At the HSE06-D3(BJ) on r2SCAN+rVV10 geometries level, SnSSe(S-Sn-Se)/ZrS₂ on sliding AbC AcB → AbC BaC, SnSSe on top and its atoms listed from the bottom (sites labeled bottom to top, uppercase for anions and lowercase for cations, strained to the same lattice parameter) (remark: not checked against measurements) shows a change in the electrostatic potential jump, upper minus lower vacuum of -32.3 mV and a switchable 2D polarization (half the absolute change in out-of-plane dipole moment per unit area) of 0.143 pC/m. According to RPBE + Boltzmann transport, Ir3 Li1 (Imm2) (remark: the same calculation in r2SCAN missed its lab check) has an a-axis phonon-limited resistivity at 295 K of 10.5 uOhm cm, a ρ_ph along the b axis at 295 K of 26.4 uOhm cm, a ρ_ph along the c axis at 295 K of 19.2 uOhm cm and a ρ_ph,avg at 295 K (average over directions) of 16.2 uOhm cm. At the HSE06 on r2SCAN geometries level, an extra Ir atom in amorphous Ga2O3 (charge 0, mean over cells) (remark: not checked against measurements; a learned potential made the glass; charge or spin leaves the guest in some cells; an electronic state is unsure) shows a migration barrier over 10 Å from the lowest-energy site of 3.11 eV. At the LAK with a full core hole on r2SCAN geometries level, an O atom (of a hydroxyl; neighbours In at 2.12 Å (which has 5 O), In at 2.21 Å (6 O); H at 0.993 Å; 0.99 Å from the defect) at interstitial H (charge +1; as a hydroxyl; nearest metals In at 2.6 Å, In at 2.7 Å, In at 2.8 Å, In at 2.9 Å and In at 3.1 Å) in amorphous ternary oxide containing indium and zinc in a mole ratio of 5 to 1 (remark: such values missed their lab check; a learned potential made the glass) shows an oxygen K-edge absorption threshold shift ΔE relative to the same atom in the absence of the defect of 1.93 eV and an O K-edge absorption centroid shift relative to the same atom without the defect of 1.07 eV. According to r²SCAN, a Ge(Al)-Li(Al) pair in Al1 N1 (charge -1, atom: Li with 4 N at 2.01 to 2.06 Å, part of the defect) has a net Bader charge on Li in the ground state of 0.83 e. At the r²SCAN level, N1 Zr1 (Fm-3m) ((110) equi-biaxial tensile straining with free Poisson relaxation perpendicular to the plane) (remark: not checked against measurements; in r2SCAN an instability sets in before the peak) shows an ideal biaxial tensile strength σ_id (first peak in true stress) of 51.5 GPa, an in-plane equibiaxial strain ΔL/L_0 at the stress peak of 26 % and a σ_ideal/M_biaxial of 0.102. According to HSE06 on r2SCAN geometries, an O atom (bonded to 3 Ga at 1.85 to 1.89 Å) (the 3rd highest in coupling of 3 such) in amorphous ternary oxide containing gallium and zinc in a mole ratio of 5 to 1 (pristine structure from quench run 6) (remark: such values missed their lab check; a learned potential made the glass) has a nuclear quadrupole coupling constant C_Q of ¹⁷O of 5.25 MHz. At the r2SCAN ΔSCF level, an O atom (neighbours Ga at 1.93 Å (which has 4 O), Ga at 1.99 Å (5 O), Zn at 2.06 Å (4 O), In at 2.29 Å (6 O); 2.32 Å from the defect) at an O vacancy with one H 6.8 Å away (charge +1; as H on metal; the missing O was bonded to 2 In, 1 Ga and 1 Zn; the metals nearest to the vacant site are Zn at 1.9 Å, In at 1.9 Å, Ga at 2.3 Å, In at 2.5 Å and In at 3.4 Å) in In-Ga-Zn oxide (amorphous, 3:2:1 metal atomic ratio) (remark: not checked against measurements; a learned potential made the glass; includes a lasting rearrangement of the glass; without the cell's charged background, about 0.2 eV higher per unit of positive charge) shows an oxygen 1s core-level binding energy minus its mean value in the film without defects of 0.81 eV. According to optB88-vdW//rev-vdW-DF2, the reaction Rh(acac)(cod)* → Rh(cod)* + acac* on Rh(111) precovered with 10.2 Si per nm² (1.57 nm² cell, acac: acetylacetonate, cod: 1,5-cyclooctadiene) (remark: the same calculation in rev-vdW-DF2 missed its lab check on clean surfaces' barriers; only an estimate, as no saddle converged) has a transition-state energy relative to the gas-phase reactant of -3.51 eV. According to optB88-vdW//rev-vdW-DF2, the reaction Al(N(CH3)2)2(Me-amd)* → Al(N(CH3)2)2* + Me-amd* on Al/Cu-terminated θ-CuAl2(101) (Me-amd: N,N'-dimethylacetamidinate) (remark: the same calculation in rev-vdW-DF2 missed its lab check; the surface itself rearranges) has an E_a from the adsorbed reactant of 0.62 eV and a transition-state energy relative to the gas-phase reactant of -1.75 eV. According to LAK on r2SCAN geometries, an O atom (neighbours Ga at 1.96 Å (which has 3 O), In at 2.15 Å (4 O), In at 2.23 Å (5 O), In at 2.35 Å (6 O); 2.56 Å from the defect) at an O vacancy with one H 2.4 Å away (charge 0; as H on metal; the missing O was bonded to 3 In and 1 Ga; the metals nearest to the vacant site are Ga at 1.6 Å, In at 2.3 Å, In at 2.5 Å, In at 3.6 Å and Ga at 3.8 Å) in amorphous In-Ga-Zn oxide (In:Ga:Zn = 3:1:1) (remark: a learned potential made the glass; it may ionize in a larger cell; this form is never the stable one in HSE06) has a N_s↑ − N_s↓ in the atom's PAW sphere of 0.013 electrons and a p-orbital spin population in the atom's PAW sphere of 0.064 electrons. At the PBEsol on r2SCAN geometries level, sodium diffusion via vacancies in N1 V1 (P-6m2) (on the V sublattice, in a pair with one V vacancy) (remark: not checked against measurements; a structure wasn't relaxed in its final electronic state) shows a binding energy of the solute–vacancy pair (positive values mean binding) of 0.58 eV. At the r2SCAN+rVV10 on rescaled r2SCAN geometries level, an Oᵢ center in N1 Nb1 (P-6m2) (p(O₂) = 1 bar, compound formation neglected) (remark: not checked against measurements) shows a log10 of the oxygen solubility (atoms per host atom) at 100 °C of -7.0, a log10 of the oxygen solubility (atoms per host atom) at 400 °C of -6.3 and a log10 of the oxygen solubility (atoms per host atom) at 800 °C of -5.9. According to detailed balance with unit sticking on r2SCAN+rVV10//rev-vdW-DF2, Al(C2H5)2Cl adsorbed on Al-terminated γ-TiAl(110) (remark: the same calculation in rev-vdW-DF2 missed its lab check on binding energies; some starts fell apart, so it may be short-lived; the slab's lower magnetic state isn't used) has a log10(k_des/s⁻¹) at 200 °C of 0.9. According to HSE06, Ni on C's site in C (Fd-3m) (charge -2, spin 1, about C3v symmetry, nucleus: C with 4 C at 1.54 to 1.55 Å, 2.96 Å from the atom with the most spin, mean of 3 alike) has an A(¹³C) principal value (smallest in magnitude) of 2.50 MHz, a ¹³C hyperfine tensor eigenvalue with the second-largest absolute value of 3.32 MHz, a principal ¹³C hyperfine coupling constant of largest magnitude of 4.40 MHz and a part of the ¹³C hyperfine constant a_iso due to core-electron spin polarization of -0.56 MHz. At the r2SCAN + T-matrix and Boltzmann transport level, a S(Ge) center in zinc-blende GeSi (BTE-RTA at 300 K, ordered configuration, neutral defect density 1 × 10^20 cm^-3) (remark: this method missed its lab check; rough, as its electronic state depends on the k-points; the real, disordered material conducts heat much less well; rough, as a distortion around the defect is nearly unstable; sensitive to a small gap between the defect's levels) shows a vibrational frequency below which modes carry 50% of the phonon heat flux of 3.0 THz and a phonon mean free path Λ corresponding to a normalized cumulative thermal conductivity of 50% of 34 nm.